DFT results

1. atomic H adsorbed on Si-terminated C54-TiSi2(111) precovered with 17.6 Ti per nm², surface cell area 1.36 nm²: RPBE//rev-vdW-DF2 (remark: the same calculation in rev-vdW-DF2 missed its lab check on clean surfaces; the program warned about an electronic state) energy of formation from H2(g) -0.73 eV, coverage-induced change in adsorption energy from the clean surface (positive if weaker) -0.61 eV